First-principles data

At the ωB97X-D3(BJ) level, the transition state for the gas-phase protolysis reaction SiBr₄ + CH₃CH(CH₃)OH → SiBr₃OCH(CH₃)₂ + HBr (reaction path with 2S+1 = 1) shows an incipient H–Br bond distance of 1.87 Å and a H–Br Mayer bond order (forming bond) of 0.37.
According to r²SCAN+rVV10, a neutral Sc atom on Al's site in clean (2×2)-reconstructed AlN(0001̄) with aluminum adatoms (1.00 nm² surface cell) has a Bader charge of the Sc atom (in an adatom's place) of 1.81 e, a second-layer Sc Bader charge of 1.98 e, a Bader charge of the Sc atom in the fourth atomic layer of 1.88 e and a Bader atomic charge of Sc in layer 6 of 1.89 e.
At the r²SCAN+rVV10 level, the reaction Al-O + HBr → Al-Br + H-O of one molecule with one Al-O bond in non-crystalline Al₃O₃N (reacting bond 1.93 Å, picked for a low product, attacked Al CN(O) = 5, leaving O CN(Al) = 3, angles to the bond 113°/124°, in the product) (remark: a learned potential made the glass; other bonds change too; the molecule falls apart with no barrier) shows an Al–O distance (attacked atom to leaving atom) of 3.11 Å, an internuclear distance r between the attacked aluminum and the bromine of the attacking molecule of 2.47 Å, a distance between the Br of the molecule and the transferred H of 2.29 Å and an internuclear distance r from the migrating H to the leaving-group O of 0.97 Å.
According to r²SCAN+rVV10, a 3-atom In cluster on θ-TaN(0001), with a full layer of NH in the places of the next N (lowest form found, unreacted with the surface) (remark: this method missed its lab check; the program warned about an electronic state; the slab's magnetism may be an artefact; an idealized termination) has an E_b/n relative to isolated adatoms (positive = attractive) of -0.21 eV, an energy required to detach a single atom from the cluster onto the bare surface as an isolated adatom of -0.32 eV and a cluster binding energy per atom with respect to atoms in vacuum (> 0 if bound) of 1.93 eV.
According to rev-vdW-DF2, the band of the rock of CH2 bonded to C and N (mixed with the rock of CH2 bonded to two C; the highest in wavenumber of 4 such; one mode per cell) at the reacting site after the step O-H* + SiMe3(NC4H8) → O-SiMe2(NC4H8)* + CH4 on alpha-cristobalite SiO₂ (101) surface carrying 4.9 × 10¹⁴ single silanols/cm² (cell area 1.6 nm²) (remark: such values missed their lab check in r2SCAN+rVV10; the product may have lower forms) has a ν̃_harm of 1075 cm⁻¹.
According to HSE06-D3//r²SCAN+rVV10, NF3 adsorbed on aminated monoclinic HfO2(001), with 3.8 bridging NH2 and 3.8 bridging OH per nm² (coverage 0.95 per nm², reacted: split into NF2 (on N) and F (on Hf), 1 F-N bond opened) (remark: not checked against measurements; the surface is metastable, as it has a lower form; other products may be lower) has a ΔE_ads, reactive, from the gas phase (exothermic < 0) of -2.65 eV.
According to r²SCAN on r²SCAN+rVV10 geometries, a surface Ru atom (bonded to H and 9 Ru, and to Si of the adsorbate; 1.2 Å below the adsorbate-free surface's top heavy atom) beside intact adsorbed SiH2(NEt2)2 on O-precovered Ru(0001) (0.25 ML, hcp sites, 2×2) (surface concentration Γ = 0.57 nm⁻²) (remark: partly dissociated, with a bond stretched by over 18%; at best metastable, as a reacted form is lower; a bond of the surface opens) has a Bader charge on Ru in the ground state of -0.24 e and an atoms-in-molecules (AIM) charge on Ru with the core vacancy present and its charge counted of -0.51 e.
According to r²SCAN, an O atom (bonded to 3 Ga; 2.74 Å from the defect) at an O vacancy (charge +2; the missing O was bonded to 3 Ga; nearest metals Ga at 2.2 Å, Ga at 2.6 Å, Ga at 2.9 Å, Ga at 3.1 Å and Ga at 3.1 Å) in amorphous In-Ga mixed oxide with a molar In-to-Ga ratio of 1:5 (remark: not checked against measurements; a learned potential made the glass; without the cell's charged background, about 0.2 eV higher per unit of positive charge; with the core hole its sign may differ) has an O 1s XPS binding energy shift (initial-state approximation) referenced to the mean of all O sites in the defect-free film of 0.98 eV and an initial-state oxygen 1s core-electron binding energy minus that of the same atom without the defect of 0.39 eV.